{"compound": "WTaSi", "space_group": "Pnma", "method": "r²SCAN", "energy of formation [eV per atom]": -0.39}
{"compound": "chromium(III) fluoride", "space_group": "R-3c", "system": "start: r²SCAN", "method": "spin-polarised G₀W₀@r2SCAN (with r2SCAN+U's spin-orbit coupling added)", "band gap by G0W0 from r2SCAN with spin-orbit coupling [eV]": 5.92, "splitting of the conduction edge between the spins by G0W0 from r2SCAN with spin-orbit coupling [eV]": 0.00, "margin from the conduction edge up to the lowest empty d level by G0W0 from r2SCAN with spin-orbit coupling [eV]": 0.00}
{"compound": "ruthenium diselenide", "space_group": "Pa-3", "method": "HSE06 with spin-orbit coupling where it matters, averaged at 300 K, over all directions", "mean hole mass in HSE06 [mₑ]": 2.70}
{"compound": "Ga2TeS2", "space_group": "Cc", "method": "r2SCAN+rVV10", "volume [Å³ per atom]": 24.4}